DFT results

Calculations on Co₂Cs₄Se₃SF₂ (space group Cm, monoclinic) with DFT (PBEsol) yield a Voigt–Reuss–Hill shear modulus of 26.61 GPa, a VRH Young's modulus of 67.91 GPa, a frequency of the highest optical mode at Γ in the computed cell of 296.8 1/cm, an excess enthalpy over a mechanical mixture of P3̄m1 Cs₂CoS₂F and P3̄m1 Cs₂CoSe₂F of 3.851 meV atom⁻¹, a Poisson's ratio νH in the Hill approximation of 0.276 and a polycrystalline longitudinal elastic wave velocity vl of 3.853 km/s.

With MACE-MPA-0+D3(BJ) (machine-learned potential), we obtain for SnGe₂SiO₈ (space group P2/m, monoclinic) a Voigt–Reuss–Hill shear modulus of 127.6 GPa, a VRH Young's modulus of 321.4 GPa, a frequency of the highest optical mode at Γ in the computed cell of 827.6 1/cm, a Poisson's ratio νH in the Hill approximation of 0.260, a polycrystalline longitudinal elastic wave velocity vl of 8.149 km/s and a transverse acoustic velocity vT in polycrystalline form of 4.644 km/s.

With PET-OMat-S (machine-learned potential), we obtain for Sn₂FeHf₆ (space group P6̄2m, hexagonal) a Voigt–Reuss–Hill shear modulus of 57.56 GPa, a VRH Young's modulus of 147.6 GPa, an elastic stiffness coefficient c11 of 189.6 GPa, an elastic stiffness coefficient c12 of 76.71 GPa, an elastic stiffness coefficient c13 of 88.21 GPa and an elastic stiffness coefficient c33 of 139.0 GPa.

With DFT (PBEsol), we obtain for HgCd₃S₂Se₂ (space group R3m, rhombohedral) a Voigt–Reuss–Hill shear modulus of 16.04 GPa, a VRH Young's modulus of 43.93 GPa, an elastic stiffness coefficient c11 of 83.01 GPa, an elastic stiffness coefficient c12 of 44.92 GPa and an elastic stiffness coefficient c13 of 39.87 GPa.

With SevenNet-l3i5+D3(BJ) (machine-learned potential), we obtain for CuSr₂Sb (space group I4/mmm, tetragonal) a Voigt–Reuss–Hill shear modulus of 13.98 GPa, a VRH Young's modulus of 37.63 GPa, an elastic stiffness coefficient c11 of 60.91 GPa, an elastic stiffness coefficient c12 of 27.76 GPa, an elastic stiffness coefficient c13 of 33.47 GPa and an elastic stiffness coefficient c33 of 55.15 GPa.

Calculations on PtLaGeSi (space group P2₁/m, monoclinic) with PET-OMat-S (machine-learned potential) yield a Voigt–Reuss–Hill shear modulus of 50.57 GPa, a VRH Young's modulus of 130.2 GPa, a Poisson's ratio νH in the Hill approximation of 0.287, a polycrystalline longitudinal elastic wave velocity vl of 4.389 km/s, a transverse acoustic velocity vT in polycrystalline form of 2.399 km/s and a Debye temperature from elastic wave velocities of 290.8 K.

With hybrid DFT (HSE06), we obtain for NaBC (space group P6̄m2, hexagonal) a Voigt–Reuss–Hill shear modulus of 114.9 GPa, a VRH Young's modulus of 272.4 GPa, an elastic stiffness coefficient c11 of 517.3 GPa, an elastic stiffness coefficient c12 of 78.27 GPa, an elastic stiffness coefficient c13 of 1.32 GPa and an elastic stiffness coefficient c33 of 229.6 GPa.

With PET-MAD-S 1.6 (machine-learned potential), we obtain for TiZr₃La₂Ba₂N₁₀ (space group I4mm, tetragonal) a Voigt–Reuss–Hill shear modulus of 56.34 GPa, a VRH Young's modulus of 148.3 GPa, a frequency of the highest optical mode at Γ in the computed cell of 798.8 1/cm, an excess enthalpy over a mechanical mixture of P4/mmm BaLaTi₂N₅ and P4/mmm BaLaZr₂N₅ of 3.297 meV atom⁻¹, a Poisson's ratio νH in the Hill approximation of 0.316 and a polycrystalline longitudinal elastic wave velocity vl of 5.937 km/s.

Calculations on ZnMgSr₂ (space group P4/mmm, tetragonal) with MACE-MPA-0 (machine-learned potential) yield a Voigt–Reuss–Hill shear modulus of 16.93 GPa, a VRH Young's modulus of 41.34 GPa, an elastic stiffness coefficient c11 of 41.98 GPa, an elastic stiffness coefficient c12 of 13.03 GPa, an elastic stiffness coefficient c13 of 18.08 GPa and an elastic stiffness coefficient c33 of 40.00 GPa.

Calculations on NiFeB (space group Pnma, orthorhombic) with PET-OMat-S (machine-learned potential) yield a Voigt–Reuss–Hill shear modulus of 102.7 GPa, a VRH Young's modulus of 266.8 GPa and a Poisson's ratio νH in the Hill approximation of 0.299.

With DFT (PBEsol), we obtain for Ca₂RbCl₅ (space group Immm, orthorhombic) a Voigt–Reuss–Hill shear modulus of 13.56 GPa, a VRH Young's modulus of 34.98 GPa, a Poisson's ratio νH in the Hill approximation of 0.290, a polycrystalline longitudinal elastic wave velocity vl of 4.118 km/s and a transverse acoustic velocity vT in polycrystalline form of 2.239 km/s.

With PET-MAD-S 1.6 (machine-learned potential), we obtain for LaCa₃Ge₂ (space group Pmc2₁, orthorhombic) a Voigt–Reuss–Hill shear modulus of 20.71 GPa, a VRH Young's modulus of 53.55 GPa, a Poisson's ratio νH in the Hill approximation of 0.293, a polycrystalline longitudinal elastic wave velocity vl of 4.228 km/s, a transverse acoustic velocity vT in polycrystalline form of 2.287 km/s and a Debye temperature from elastic wave velocities of 249.4 K.

Calculations on Al₃NiCoRh (space group P3m1, trigonal) with MACE-MPA-0 (machine-learned potential) yield a Voigt–Reuss–Hill shear modulus of 77.73 GPa, a VRH Young's modulus of 204.2 GPa, an elastic stiffness coefficient c11 of 308.1 GPa, an elastic stiffness coefficient c12 of 127.0 GPa, an elastic stiffness coefficient c13 of 107.2 GPa and an elastic stiffness coefficient c33 of 341.5 GPa.

With SevenNet-l3i5 (machine-learned potential), we obtain for Sc₆O₅ (space group C2/m, monoclinic) a Voigt–Reuss–Hill shear modulus of 68.03 GPa, a VRH Young's modulus of 177.5 GPa, a frequency of the highest optical mode at Γ in the computed cell of 457.6 1/cm, a Poisson's ratio νH in the Hill approximation of 0.305, a polycrystalline longitudinal elastic wave velocity vl of 7.518 km/s and a transverse acoustic velocity vT in polycrystalline form of 3.983 km/s.

With DFT (PBEsol), we obtain for CaIr2O6 (space group P-31m) (remark: doubtful) a Voigt–Reuss–Hill shear modulus of 41.39 GPa, a VRH Young's modulus of 109.5 GPa, an elastic stiffness coefficient c11 of 221.9 GPa, an elastic stiffness coefficient c12 of 134.2 GPa, an elastic stiffness coefficient c13 of 67.37 GPa and an elastic stiffness coefficient c33 of 91.48 GPa.

With SevenNet-0 (machine-learned potential), we obtain for Sc2ZrPd (space group P4/mmm) (remark: doubtful: it relaxed to a cell whose proportions differ from the given one's by over 8%) a Voigt–Reuss–Hill shear modulus of 15.71 GPa, a VRH Young's modulus of 43.91 GPa, an elastic stiffness coefficient c11 of 96.27 GPa, an elastic stiffness coefficient c12 of 61.77 GPa, an elastic stiffness coefficient c13 of 64.87 GPa and an elastic stiffness coefficient c33 of 75.99 GPa.